{"formula": "3C-SiC", "sg": "F-43m", "case": "Sn on C's site, neutral, 1e20 defects/cm³", "xc": "PBEsol (partly with r2SCAN force constants) + T-matrix and Boltzmann transport", "remark": "the same calculation in r2SCAN missed its lab check; may not be converged in the phonon mesh", "lattice thermal conductivity reduction at 300 K [%]": 66, "defect contribution to the thermal resistivity at 300 K [m K/kW]": 4.0}
{"formula": "AlN", "case": "Ti-for-Al substitution, charge +1, no free-carrier scattering, 1e20 defects/cm³, averaged over directions", "xc": "PBEsol (partly with r2SCAN force constants) + T-matrix and Boltzmann transport", "remark": "the same calculation in r2SCAN missed its lab check on dopants that give free carriers; the defect's scattering is probably a little low", "lattice thermal conductivity reduction at 300 K [%]": 33, "defect contribution to the thermal resistivity at 300 K [m K/kW]": 1.6}
{"formula": "α-Al2O3", "case": "Ge-for-Al substitution, charge -1, no free-carrier scattering, 1e20 defects/cm³, averaged over directions", "xc": "r2SCAN + T-matrix and Boltzmann transport", "remark": "this method missed its lab check on dopants that give free carriers; the defect's scattering is probably a little low", "lattice thermal conductivity reduction at 300 K [%]": 28, "defect contribution to the thermal resistivity at 300 K [m K/kW]": 9.8}
{"formula": "diamond cubic Si", "sg": "Fd-3m", "case": "interstitial Pt, neutral, 1e20 defects/cm³", "xc": "HSE06 (partly with r2SCAN force constants) + T-matrix and Boltzmann transport", "remark": "the same calculation in r2SCAN missed its lab check; from a small supercell, whose images affect the defect strongly; rough, as an atom is too loosely held to be harmonic", "lattice thermal conductivity reduction at 300 K [%]": 68, "defect contribution to the thermal resistivity at 300 K [m K/kW]": 12}
{"formula": "GaN", "case": "V_N, charge +1, no free-carrier scattering, 1e20 defects/cm³, averaged over directions", "xc": "HSE06 (partly with r2SCAN force constants) + T-matrix and Boltzmann transport", "remark": "the same calculation in r2SCAN missed its lab check on dopants that give free carriers; the defect's scattering is probably a little low; a lower structure may have been missed; this charge state may not be the stable one", "lattice thermal conductivity reduction at 300 K [%]": 59, "defect contribution to the thermal resistivity at 300 K [m K/kW]": 6.0}
{"formula": "AsGa", "case": "Ca-for-Ga substitution, charge -1, no free-carrier scattering, 1e20 defects/cm³", "xc": "PBEsol (partly with r2SCAN force constants) + T-matrix and Boltzmann transport", "remark": "the same calculation in r2SCAN missed its lab check on dopants that give free carriers; the defect's scattering is probably a little low; from a small supercell, whose images affect the defect strongly", "lattice thermal conductivity reduction at 300 K [%]": 53, "defect contribution to the thermal resistivity at 300 K [m K/kW]": 31}